Zr2N2Te (Immm) (+1% biaxial strain in the (001) plane) was studied in r2SCAN meta-GGA, where its median energy of the optical transitions equals 4.264 eV, its energy relative to the unstrained cell equals 2.946 meV/atom and its mean in-plane stress, positive in tension equals 2.485 GPa.
Within r²SCAN+D3(BJ), CuC2N3 (No. 63) (+1.2% shear strain between [001] and [100]) is found to have a median energy of the optical transitions of 5.551 eV, an energy relative to the unstrained cell of -0.048 meV/atom and a shear stress of 0.008 GPa.